First-principles data

Within HSE, a neutral Ga vacancy (V$_\text{Ga}$) (site 1 of 2) in ScGa$_{3}$Al$_{2}$N$_{6}$ (P-4m2, no. 115) (relative to the pure elements, supercell of 48 atoms) (remark: doubtful: the cell, or its vacuum, may be too small for this result) is found to have an E$_{form}$ of 6.8 eV.
Within PET-OMat-S (machine-learned potential), a neutral Cd vacancy (V$_\text{Cd}$) (site 3 of 3) in ordered Mg$_{0.25}$Cd$_{0.75}$Se (P3m1, no. 156) (relative to the pure elements, supercell of 32 atoms) is found to have an E$_{form}$ of 3.1 eV.
A neutral Nb vacancy (V$_\text{Nb}$) in Nb$_{4}$Pt$_{5}$Ge$_{5}$ (P1, no. 1) (relative to the pure elements, supercell of 28 atoms) was studied in r²SCAN, where its E$_{form}$ equals 3.7 eV.
Neutral antisite Cu on the In sublattice (Cu$_\text{In}$) (14-fold site) in TiCu$_{5}$In$_{2}$ (P4/mmm, no. 123) (relative to the pure elements, supercell of 32 atoms) was studied in GGA-PBEsol, where its E$_{form}$ equals 0.4 eV.
Within MACE-MPA-0 (machine-learned potential), neutral antisite Ga on the Pt sublattice (Ga$_\text{Pt}$) (site 1 of 3) in Ca$_{2}$MnPt$_{4}$Ga$_{3}$ (P-4m2, no. 115) (relative to the pure elements, supercell of 30 atoms) is found to have an E$_{form}$ of 1.2 eV.
Within r²SCAN, neutral N in an interstitial position (N$_\text{i}$) in RhCu$_{2}$Al$_{3}$ (P-3m1, no. 164) (relative to the pure elements, supercell of 36 atoms) is found to have an E$_{form}$ of 1.0 eV.
A neutral Hf-on-Sn antisite in a sheet of HfSnPtSe6 (36-atom cell, from the pure elements) was studied in GGA-PBEsol, where its E$_{form}$ equals -3.1 eV.
Within r²SCAN, a neutral Si vacancy (V$_\text{Si}$) (site 1 of 2) in La$_{8}$Si$_{5}$As (I-4, no. 82) (relative to the pure elements, supercell of 28 atoms) is found to have an E$_{form}$ of 2.3 eV.